Simulation summary

## clean Si(001)-2×1 terminated by a monolayer of Sb, neutral S atom on Si's site, 2.36 nm² simulation cell
RPBE//r2SCAN+rVV10 results
remark: r2SCAN+rVV10 missed its lab check; includes a rearrangement of the surface; may include the trapping of the dopant's carrier
ΔE(9→3) between dimer rows, negative when favorable: -0.09 eV
E(layer 3, under a dimer row) − E(layer 9): -0.25 eV